Simulation summary

compound  space group  case  theory  ionization energy [eV]
rhombohedral ordered InAs0.5Sb0.5  R3m  (11-20) facet, 11.2 Å film  HSE06+D3(BJ)-ATM  5.02